Simulation summary

K4P3 (space group #63), r2SCAN-relaxed structure, a < b < c by r2SCAN + Boltzmann transport with a constant mean free path (remark: this method missed its lab check; without dispersion, so weakly bound layers or chains may lie too far apart; a component's sign depends on the scattering that is assumed; so anisotropic that a polycrystal's value can lie far from the mean; numerically unsure, as it hardly conducts in one direction) => ordinary weak-field Hall coefficient at 295 K (negative if electron-like) (field along a) 123 ×10⁻¹⁰ m³/C, ordinary weak-field Hall coefficient at 295 K (negative if electron-like) (field along b) -1.50 ×10⁻¹⁰ m³/C, ordinary weak-field Hall coefficient at 295 K (negative if electron-like) (field along c) -4.54 ×10⁻¹⁰ m³/C, ordinary weak-field Hall coefficient at 295 K (negative if electron-like) (averaged over directions) 38.9 ×10⁻¹⁰ m³/C